Computed values

formula & space group & system & functional & substitution energy E_sub [eV] \\
\hline
Nb₆C₃N & R3, #146 & germanium at the carbon position (site 1 of 3), 1 of 12 replaced & PET-MAD-S 1.6 (machine-learned potential) & 3.30 \\
LaGa₆Al & P4/mmm, #123 & tin at the gallium position (next to 2 Al and 3 Ga), 1 of 24 replaced & r2SCAN & 0.65 \\